transition-state theory on HSE06-D3(BJ)//r²SCAN+rVV10 predicts that the reaction GeCl4(g) → GeCl3* + Cl* (dissociative adsorption) at two bonded surface atoms (bare Si and bare Si) on otherwise hydrogen-covered silicon (110) surface (1.25 nm² supercell) (remark: r2SCAN+rVV10 missed its lab check on barriers) has a log10 of the rate constant of crossing the barrier in s⁻¹ (from the adsorbed state, 800 °C) of 11.6 and a log10 of the rate constant of crossing the barrier in s⁻¹ (from the adsorbed state, 1000 °C) of 11.7.
transition-state theory on RPBE//r²SCAN+rVV10 predicts that the etch step (*O)3Si(CH3) + HF(g) + H2O(g) → (*O)3SiF + CH4(g) + H2O(g) (HF replacing CH3, with H2O as the proton's relay) on amorphous SiO2 with 4.1 Si-CH3 per nm² (at a site where one Si atom starts bonded to O at 1.62, O at 1.64, O at 1.67, C at 1.85 Å, 1.45 nm² cell) (remark: r2SCAN+rVV10 missed its lab check on barriers; a lower path may exist; may include the release of crowding strain; one patch of a glass that a learned potential made; one site of one small amorphous model) has a log10 of the rate constant of crossing the barrier in s⁻¹ (from the adsorbed state, 25 °C) of -29.0, a log10 of the rate constant of crossing the barrier in s⁻¹ (from the adsorbed state, 250 °C) of -11.9 and a log10 of the rate constant of crossing the barrier in s⁻¹ (from the adsorbed state, 600 °C) of -2.9.
transition-state theory on HSE06-D3(BJ)//r²SCAN+rVV10 with a CCSD(T) cluster correction gives the reaction CH3* + H* → CH4(g) (recombinative desorption) at the two atoms of the upper terrace's last dimer (Si-CH3 and Ge-H) on stepped Si(001)-(2×1) with rebonded SB steps, H-terminated except at the reaction site (4.73 nm² supercell) (remark: r2SCAN+rVV10 missed its lab check on barriers) a log10 of the rate constant of crossing the barrier in s⁻¹ (400 °C) of -6.7, a log10 of the rate constant of crossing the barrier in s⁻¹ (600 °C) of -2.0, a log10 of the rate constant of crossing the barrier in s⁻¹ (800 °C) of 0.9 and a log10 of the rate constant of crossing the barrier in s⁻¹ (1000 °C) of 2.9.